First-principles data

Formula	Case	Method	Remark	Result
amorphous oxide of In and Ga in the atomic ratio 1:1	In atom (bonded to 5 O; 2.45 Å from the defect) at an O vacancy holding one H (charge +1; as H on metal; the missing O was bonded to 3 In; nearest metals In at 2.0 Å, In at 2.1 Å, In at 2.5 Å, Ga at 3.2 Å and In at 3.5 Å)	HSE06 on r²SCAN geometries	such values missed their lab check, which had only other elements; a learned potential made the glass	quadrupole coupling C_Q of ¹¹⁵In -318 MHz
hexagonal close-packed Ru	monocrystalline with (10-10) top facet, current flow in the plane of that facet and normal to [-12-10], zero surface specularity	r²SCAN + a Boltzmann size-effect model	not checked against measurements	square-wire resistivity at 295 K (5 nm wide) 10.2 μΩ cm; square-wire resistivity at 295 K (10 nm wide) 8.06 μΩ cm; square-wire resistivity at 295 K (20 nm wide) 6.84 μΩ cm
amorphous InGaZnO4 (cooled at 3 K/ps)	O atom (bonded to 1 In, 1 Ga and 1 Zn; 2.87 Å from the defect) at an O vacancy holding one H (charge +1; as H on metal; the missing O was bonded to 1 In, 1 Ga and 2 Zn; nearest metals Zn at 1.8 Å, In at 2.2 Å, Zn at 2.3 Å, Zn at 3.0 Å and Ga at 3.1 Å)	LAK on r²SCAN geometries	such values missed their lab check; a learned potential made the glass	quadrupole coupling C_Q of ¹⁷O 4.50 MHz
system of two uncharged Kr atoms in free space	interaction energy as a fraction of the bare internuclear repulsion, lowest state identified	scalar-relativistic r²SCAN	this method missed its lab check on noble gases' repulsion below 80 eV	screening function (1.3 Å apart) 0.00452; screening function (1.4 Å apart) 0.00358; screening function (1.5 Å apart) 0.00287; screening function (1.6 Å apart) 0.00233; screening function (1.8 Å apart) 0.00148; screening function (2 Å apart) 0.000914